LaNdCuO$_4$ (space group I4mm, No. 107) was studied in MACE-MPA-0 (machine-learned potential), where its volume equals 14.3 Å³/atom.